m-HfO₂, S_{O}–F_{O}, charge 0, spin 1/2, on the O site with 3 Hf at a mean 2.08 Å and the O site with 3 Hf at a mean 2.08 Å, about C1 symmetry, nucleus: Hf with 7 O at 2.04 to 2.27 Å, 5.61 Å from the atom with the most spin
functional: PBEsol on HSE06 geometries
remark: this charge is never the stable one
net spin on the atom (in its Voronoi cell): 0.008 electrons

4H-SiC, F_{C}–Be_{Si}, 4H polytype, charge 0, spin 1/2, on the hexagonal site of Si and the quasi-cubic site of C, about C1 symmetry, nucleus: Si with 4 C at 1.84 to 1.91 Å, 3.12 Å from the atom with the most spin
functional: DD-PBE0 on HSE06 geometries
remark: this charge is never the stable one
net spin on the atom (in its Voronoi cell): 0.016 electrons

ordered Hf₀.₅Zr₀.₅O₂ (Pc), W_{Hf}–C_{O}, polar orthorhombic phase, Hf and Zr in alternate (001) planes, charge -1, spin 1/2, on the O site with 1 Hf and 2 Zr at a mean 2.11 Å, about C1 symmetry, nucleus: Zr with 6 O at 2.05 to 2.25 Å and 1 C at 2.22 Å, 3.17 Å from the atom with the most spin
functional: PBEsol on HSE06 geometries
net spin on the atom (in its Voronoi cell): 0.024 electrons

diamond cubic Si, Ga_{Si}–Au_{Si}, charge -1, spin 1/2, about Cs symmetry, nucleus: Au with 3 Si at 2.36 to 2.39 Å and 1 Ga at 2.65 Å, part of the defect, 2.39 Å from the atom with the most spin
functional: r2SCAN on HSE06 geometries
net spin on the atom (in its Voronoi cell): 0.174 electrons